Simulation summary

When holes in ZrW2O8 in P213 is calculated with HSE06 with spin–orbit coupling (remark: The holes are so heavy that they may hop rather than move in bands, which the calculation assumes), the (PF/τ)_max (300 K) is 9.7 ×10¹⁰ W/(m K² s), the (PF/τ)_max (600 K) is 9.3 ×10¹⁰ W/(m K² s) and the (PF/τ)_max (900 K) is 8.1 ×10¹⁰ W/(m K² s).